Computed values

Crystal & Symmetry & System & Functional & Remark & Result \\
\hline
adsorbate-free Ir (111) facet & - & surface Ir atom (bonded to 9 Ir, and to Cl of the adsorbate; level with the adsorbate-free surface's top heavy atom; one of 3 alike) beside reacted SiCl2 (split into ClSi (on Ir) and Cl (on Ir)), coverage 0.98 per nm² & r²SCAN ΔSCF on r²SCAN+rVV10 geometries & its lab check passed, but had no case like this; other products may be lower & core-level Ir 4f7/2 binding energy (from the Fermi level, calibrated to one measured line) 60.47 eV; core-level Ir 4f7/2 binding-energy shift (relative to the substrate's own line) -0.33 eV; initial-state part of the Ir 4f7/2 shift (relative to the substrate's own line) -0.34 eV; final-state (screening) part of the Ir 4f7/2 shift (relative to the substrate's own line) 0.01 eV \\
Si(100)-(2×1) with one NH$_{2}$ and one H on each dimer (NH$_{2}$ all on the same side of the row) and adsorbed NH$_{3}$ & - & coverage 0.85 per nm², intact & r²SCAN+rVV10 & - & shortest hydrogen bond (N-H···N, from the surface's H to the acceptor) 2.04 Å; largest change in N-H bond length on adsorption 0.008 Å \\
PF$_{2}$O adsorbed on the Rh(111) surface & - & - & RPBE//rev-vdW-DF2 & the same calculation in rev-vdW-DF2 missed its lab check & formation energy (against H2O(g), PH3(g), HF(g) and H2(g)) -1.81 eV \\
reactant complex for MoOCl$_{4}$(g) + Si(OCH$_{3}$)(OSiH$_{3}$)$_{3}$(g) → MoO(OSi(OSiH$_{3}$)$_{3}$)Cl$_{3}$(g) + CH$_{3}$Cl(g) & - & singlet; second reactant: a molecular model of a methoxy group; surface modeled: silica & ωB97X-D3(BJ) & - & Mo-Cl distance (bond that the reaction breaks) 2.28 Å; Mo-Cl Mayer bond order (bond that the reaction breaks) 1.09; C-O distance (bond that the reaction breaks) 1.45 Å; C-O Mayer bond order (bond that the reaction breaks) 0.83; Mo-O distance (bond that the reaction forms) 2.48 Å; Mo-O Mayer bond order (bond that the reaction forms) 0.16 \\
a-InZnO (In:Zn = 1:3) & - & interstitial H (charge 0; as H on metal; nearest metals Zn at 1.7 Å, Zn at 2.1 Å, Zn at 2.5 Å, Zn at 2.8 Å and Zn at 3.1 Å) & HSE06 on r²SCAN geometries & not checked against measurements; a learned potential made the glass; the structure isn't a minimum in HSE06; this form is never the stable one in HSE06 & standard deviation of the whole ESR pattern from In, Ga and H hyperfine splittings 16.6 mT; standard deviation of the whole ESR pattern from In, Ga and H hyperfine splittings (without the nucleus that adds most) 2.6 mT; participation ratio of the spin (as a share of a cell of about 150 atoms) 0.043 \\
2L ZrSe$_{2}$ (parallel, AbC AbC) & - & sites lettered from the bottom, anions in capitals & rev-vdW-DF2 & not checked against measurements & interlayer shear mode of rigid layers 18.5 cm-1; interlayer breathing mode of rigid layers 34.3 cm-1 \\
loss of O⁺ from gas-phase NbOBr$_{2}$⁺ leaving neutral NbBr$_{2}$ & - & - & ωB97M-V//ωB97X-D3(BJ) & not checked against measurements & dissociation energy at 0 K 12.43 eV \\
gas-phase ion-pair formation e⁻ + Hacnac → CH3NHC(CH3)CHCO⁺ + CH3⁻ + e⁻ & - & parent molecule: 4-methylamino-3-penten-2-one & PBE0-D3(BJ)//ωB97X-D3(BJ) & not checked against measurements & thermochemical threshold energy at 0 K 9.20 eV \\
hydroxylated β-Ga$_{2}$O$_{3}$(010) surface (5.8 terminal OH nm⁻², 5.8 bridging OH nm⁻²) after substitution of Cl for 11.6 OH nm⁻² & - & 1.37 nm² cell & r²SCAN+rVV10 & a rebuilt layer, which a real surface needn't reach & number of broken back bonds in the cell 6 \\
TaN & P$\bar{6}$m2, no. 187 & WC-type structure, in uniaxial strain normal to (0001), lateral lattice held & r²SCAN & - & volume change (at 1.2% tensile strain) 1.2 %; volume change (at 3% tensile strain) 3.0 %; volume change (at 6% tensile strain) 6.0 %; volume change (at 9% tensile strain) 9.0 %; volume change (at 12% tensile strain) 12.0 % \\
Al$_{3}$Ta & I4/mmm, no. 139 & D022 structure, in shear on (010) along [100], other stresses relaxed & r²SCAN & - & strain energy (at 21% shear strain) 279.2 meV/atom; strain energy (at 24.5% shear strain) 362.9 meV/atom; strain energy (at 28% shear strain) 447.5 meV/atom; strain energy (at 31.5% shear strain) 528.2 meV/atom \\
CH3CH2C(O)CHCHCCH adsorbed on Mo(110) & - & - & detailed balance with unit sticking on r²SCAN+rVV10//rev-vdW-DF2 & the same calculation in rev-vdW-DF2 missed its lab check on binding energies & log10 of the desorption rate constant in s⁻¹ (200 °C) -51.5; log10 of the desorption rate constant in s⁻¹ (300 °C) -38.8; log10 of the desorption rate constant in s⁻¹ (400 °C) -30.0 \\
association complex formed by SiCl(CH3)3 and AlCl3 in the gas phase before they exchange ligands to yield SiCl2(CH3)2 and Al(CH3)Cl2 & - & 2S+1 = 1 & ωB97X-D3(BJ) & - & Si-C distance (bond that the reaction breaks) 1.85 Å; Si-C Mayer bond order (bond that the reaction breaks) 1.19; Al-Cl distance (bond that the reaction breaks) 2.11 Å; Al-Cl Mayer bond order (bond that the reaction breaks) 1.12; Si-Cl distance (bond that the reaction forms) 3.84 Å; Si-Cl Mayer bond order (bond that the reaction forms) 0.02 \\
water-solvated [Ni(SO$_{4}$)(H$_{2}$O)$_{5}$] complex & - & octahedral, triplet, ligand bound by 1 sulfuryl O; ligand, in any protonation state: sulfate & ωB97M-V/SMD//B3LYP-D4 with 12 explicit outer waters & - & total intrinsic atomic orbital charge on the outer waters 0.10 e \\
α-cristobalite SiO$_{2}$(101) surface with 4.9 Si-H groups per nm² & - & reaction Si-H* + MoOCl4 → Si-Cl* + MoHOCl3, 1.63 nm² cell & r²SCAN+rVV10 & - & Si-Cl distance at the transition state (a bond that the reaction forms) 2.50 Å; Mo-H distance at the transition state (a bond that the reaction forms) 1.85 Å; Si-H distance at the transition state (a bond that the reaction breaks) 1.61 Å; Mo-Cl distance at the transition state (a bond that the reaction breaks) 2.58 Å; lower bound on the transition state's imaginary frequency 96 cm-1; zero-point correction to the transition-state energy (relative to the separated reactants) -0.01 eV \\
boron-doped silicon (Fd-3m) with a substitutional dopant concentration of 7.7×10²⁰ cm⁻³ (1.56 at.%) & - & periodic array of neutral dopants, at the undoped r2SCAN lattice, no spin-orbit coupling & r²SCAN & the same calculation in HSE06 missed its lab check & computed change in the band gap on doping (between the host-like band edges) -0.013 eV \\
(0001) face of beta-Si$_{3}$N$_{4}$ covered with 6.0 OH and 6.0 NH per nm² & - & ordered monolayer of the silanetriol C6H8O3Si (O-H* + R-Si(OH)3 → O-Si(OH)2R* + H2O, R = phenyl), 4 molecules per nm², 2 per cell & optB88-vdW on rev-vdW-DF2 geometries & not checked against measurements; the silanes aren't cross-linked & reaction energy per molecule (from the uncoated surface and the gas, negative if favourable) -1.03 eV \\
amorphous In-Ga oxide (In:Ga = 1:2) & - & In atom (neighbours O at 2.09, 2.17, 2.17, 2.19 and 2.26 Å; nearest metal Ga at 3.04 Å; 2.43 Å from the defect) at an O vacancy (charge +1; the missing O was bonded to 2 In and 1 Ga; nearest metals Ga at 1.9 Å, In at 2.1 Å, In at 2.4 Å, Ga at 3.0 Å and Ga at 3.4 Å) & LAK on r²SCAN geometries & a learned potential made the glass; this form is never the stable one in HSE06 & net s spin on the atom (in its PAW sphere) 0.001 electrons; net p spin on the atom (in its PAW sphere) -0.001 electrons; net d spin on the atom (in its PAW sphere) 0.001 electrons \\
Al_Hf–V_O pair at the 180° domain wall lying in the (100) plane of the polar o-phase (Pca2₁) of HfO$_{2}$ & - & with the tetragonal pattern reversed and the polar layers in register, charge +1, defect at (0, 0, 0) and (0.25, -0.25, 0.25) of the non-polar parent's cell, 3-fold O site, one defect per 51 Å² of wall, wall moving with oxygen crossing the cation plane & PBEsol on r²SCAN+rVV10 geometries & not checked against measurements & barrier for the same area of wall without the defect 0.103 eV \\
aqueous cleavage of the Si-C bond of Si(OH)3-C≡CH (a cluster model of a low-k film, as made or after a plasma) by OH⁻ & - & 3 further explicit waters, etchant at 1 mol/L, associative path & r²SCAN-D4/SMD//B3LYP-D4 & this method missed its lab check & Gibbs energy of the reactant complex relative to the separated reactants (25 °C) -26.7 kJ/mol; Gibbs energy of the first transition state relative to the separated reactants (Si-O forms and H transfer, 25 °C) 34.1 kJ/mol; Gibbs energy of the intermediate relative to the separated reactants (adduct, 25 °C) 0.7 kJ/mol; Gibbs energy of the second transition state relative to the separated reactants (Si-C breaks and H transfer, 25 °C) 23.9 kJ/mol; Gibbs energy of the product complex relative to the separated reactants (25 °C) -67.8 kJ/mol \\
elementary step CH$_{3}$NH* → CH$_{3}$N* + H* on the Ni-terminated (100) surface of δ-Ni$_{2}$Si (axes b < a < c) & - & - & harmonic transition-state theory on rev-vdW-DF2 & this method missed its lab check on barriers & log10 of the forward rate constant in s⁻¹ (200 °C) -0.6; log10 of the forward rate constant in s⁻¹ (300 °C) 1.8; log10 of the forward rate constant in s⁻¹ (400 °C) 3.5; log10 of the backward rate constant in s⁻¹ (300 °C, per site at unit coverages) 4.7 \\
a-InGaO (In:Ga = 1:1) & - & Ga atom (bonded to 4 O; 3.86 Å from the defect) at an O vacancy holding one H (charge -1; as H on metal; the missing O was bonded to 3 In and 1 Ga; nearest metals In at 2.0 Å, Ga at 2.1 Å, In at 2.2 Å, In at 2.4 Å and Ga at 3.2 Å) & LAK on r²SCAN geometries & such values missed their lab check; a learned potential made the glass; it may ionize in a larger cell; metals trap two of the electrons, and in HSE06 such forms are almost never as stable as charge +1 & quadrupole coupling C_Q of ⁷¹Ga 6.0 MHz \\
bare (110) face of RuAl & - & C atom (bonded to H, 2 C and Ru; C-C 1.42 to 1.43 Å, C-Ru 2.22 Å; one of 3 alike) of intact adsorbed Ru(EtCp)2, coverage 1.00 per nm² & PBEsol ΔSCF on r²SCAN+rVV10 geometries & not checked against measurements; partly dissociated, with a bond stretched by over 18%; at best metastable, as a reacted form is lower; a charge-transfer final state, so the main line may lie higher & core-level C 1s binding-energy shift (relative to C bonded to H, 2 C and Ru in gaseous Ru(EtCp)2, 1.43, 1.43 and 2.18 Å from its heavy neighbours, after adding the adsorbate-free surface's work function) -0.26 eV \\
bare (110) face of tungsten & - & reaction SiH2(NEt2)2 → SiH(NEt2)2* + H* (SiH2(NEt2)2 = bis(diethylamino)silane) at a full inhibitor layer of aniline (bound by aniline → C6H6N* + ½ H2; 2.0 per nm²), 1.48 nm² cell & optB88-vdW//r²SCAN+rVV10 & not checked against measurements & reaction energy (from the separated reactants to the adsorbed products) -2.17 eV \\